free-standing HfO2 slab (parent phase: tetragonal P42/nmc, orientation: (110), cation layers: 12), orientation given in the axes of a 3.6 × 3.6 × 5.2 Å cell, both faces clean by one-shot HSE06 on r2SCAN+rVV10 orbitals and geometries (remark: not checked against measurements; it may have no barrier to the lower form; only metastable; the k-mesh can miss a band edge) → electron affinity from the bulk CBM, averaged over both surfaces 2.60 eV
freestanding ZrO2 membrane with (110) faces and 8 cation layers, derived from the polar oIII polymorph (Pca2_1), polar axis along c, each face with 1 extra O in peroxide form per 37 Å² surface cell by HSE06 on r2SCAN+rVV10 geometries (remark: not checked against measurements; the k-mesh can miss a band edge) → electron affinity from the bulk CBM, averaged over both surfaces 1.83 eV